Simulation summary

PET-MAD-S 1.6 (machine-learned potential) predicts that an I-for-Te substitution in orthorhombic AuSbTe₂ (Cmmm, No. 65) (sublattice concentration 1/16) has a substitution energy of 0.37 eV.
HSE06 hybrid DFT gives a Ge-for-Ti substitution (site 2 of 5) in monoclinic ordered Hf₀.₅Ti₂.₅N₂O₃ (Cm, No. 8) (sublattice concentration 1/15) a substitution energy of 5.02 eV.
optB88-vdW gives an Au-for-Ag substitution (10-fold site) in monoclinic strontium silver oxide (SrAgO₂) (C2/m, No. 12) (sublattice concentration 1/6) (remark: doubtful: it includes the strain energy of another functional's geometry) a substitution energy of 0.13 eV.
DFT-LDA predicts that Nb substituting for Ta (4-fold site) in Ta2W2S7Te (P1) (1 in 4) (remark: doubtful: it includes the strain energy of another functional's geometry) has a substitution energy of -0.06 eV.
DFT-LDA gives a P-for-Se substitution in monoclinic ordered ZrS₁.₅Se₀.₅ (C2/m, No. 12) (sublattice concentration 1/6) (remark: doubtful: it includes the strain energy of another functional's geometry) a substitution energy of 2.11 eV.
r2SCAN+D3(BJ) gives a Rh-for-Cu substitution in anti-ReO3 Cu₃N (sublattice concentration 1/24) a substitution energy of 1.16 eV.
DFT (PBEsol) predicts that a Pb-for-Al substitution (site 3 of 4) in monoclinic Al₄AsIn₃P₆ (Cm, No. 8) (sublattice concentration 1/12) has a substitution energy of 2.08 eV.
r2SCAN meta-GGA predicts that Bi substituting for Ge in wurtzite-stannite Cu2CdGeS4 (Pmn21) (1 in 4) has a substitution energy of 1.56 eV.
r2SCAN meta-GGA predicts that a Ta-for-vanadium substitution in tetragonal Mg-V-Ni compound Mg₂VNi₉ (P4/mmm, No. 123) (sublattice concentration 1/4) has a substitution energy of -0.44 eV.
PET-MAD-S 1.6 (machine-learned potential) gives an As-for-Te substitution (site 2 of 2) in triclinic Ge₆SSe₃Te₂ (P1, No. 1) (sublattice concentration 1/8) a substitution energy of 0.31 eV.
PET-MAD-S 1.6 (machine-learned potential) gives Zn substituting for Au in Ba2Pd4AuGe3 (P-4m2) (1 in 4) a substitution energy of -0.48 eV.
DFT (PBEsol) predicts that a P-for-N substitution (site 1 of 3) in hexagonal CN₅Nb₄Ta₂ (P6̄m2, No. 187) (sublattice concentration 1/20) has a substitution energy of 2.96 eV.